Simulation summary

* c-silicon, Zn_Si, charge 0, spin 1, about C3v symmetry: DD-PBE0 on HSE06 geometries (remark: the ground state is unsure; sensitive to the k-mesh) integrated spin density summed over all Si sites 1.79 electrons, integrated spin density summed over all Zn sites 0.21 electrons